Computed values

We ran HSE06 hybrid DFT on pyrochlore TlNbO3 and found that its calculated least direct gap is 2.02 eV and its calculated band gap with spin-orbit coupling is 0.98 eV. When Th2AsON (P3m1) is calculated with HSE06 hybrid DFT, the calculated least direct gap is 1.70 eV, the density is 9.59 g/cm³ and the energy above competing phases is -14 meV/atom. We ran r2SCAN meta-GGA on Cs1 La1 O8 W2 (R-3) and found that its calculated least direct gap is 4.98 eV. When B2 Na1 O6 P1 (P4_3) is calculated with r2SCAN meta-GGA, the density is 2.88 g/cm³, the energy above competing phases is 102 meV/atom and the cohesive energy is 5.80 eV/atom.